The (11-20) facet of GaSiO3 in P-31m (7.0 Å thick film) was studied in DFT-r2SCAN, where its ionization energy equals 7.63 eV.
Within HISS+SOC, a 2D sheet of ZrGeSeTe3 in Cmc2_1 (number of layers: 1) is found to have an ionization energy of 5.31 eV.
Within DFT-r2SCAN, the (11-20) facet of RbLuO2 in P6_3/mmc (6.8 Å thick film) is found to have an ionization energy of 3.13 eV.
The (100) facet of ordered SnS0.2Se0.8 in C2/m (12.1 Å thick film) was studied in HSE12 (remark: doubtful: the cells may differ in a second way, such as a distortion that only some of them made, so their differences needn't come from the stated change), where its ionization energy equals 5.15 eV.
Within r2SCAN+D3(BJ), a 2D sheet of ZrSn2Se6 in R-3 (layer count 3) is found to have an ionization energy of 6.36 eV.
The (110) facet of beta-nickel diphosphate (14.9 Å thick film) was studied in r2SCAN+rVV10 (remark: not the ground state), where its ionization energy equals 7.03 eV.
Within DFT-PBEsol, the (010) facet of SrH2PbO2Br2 in Cm (6.0 Å thick film) is found to have an ionization energy of 5.44 eV.
Within DFT-r2SCAN, the (010) surface of Ba2CaAg2S4 in C2/m (8.1 Å film) is found to have an ionization energy of 4.05 eV.
A sheet of CuF3 in C2/m (2 layers) was studied in DFT (LDA), where its ionization energy equals 9.37 eV.
The (110) facet of CdSbO2Cl in P2_1/m (9.9 Å thick film) was studied in DFT-r2SCAN, where its ionization energy equals 6.54 eV.
The (100) facet of Ca2CdSb2 in Cmc2_1 (9.2 Å thick film) was studied in PBEsol+D3(BJ), where its ionization energy equals 4.10 eV.
A 2D sheet of ordered GaTe0.5S0.5 was studied in DFT-PBEsol (remark: doubtful), where its ionization energy equals 4.81 eV.
Within HSE06+D3, a 2D sheet of B7N4P3 in Cm (number of layers: 1) is found to have an ionization energy of 4.81 eV.
The (100) facet of Cu2SiSe3 in Cmc2_1 (11.5 Å thick film) was studied in DFT-r2SCAN, where its ionization energy equals 4.94 eV.
Within DFT (LDA), the (010) surface of Na2CN2 in C2/m (4.9 Å film) is found to have an ionization energy of 4.51 eV.
The (100) facet of BaGaAlTe4 in P4/nbm (12.6 Å thick film) was studied in DFT-PBEsol, where its ionization energy equals 5.34 eV.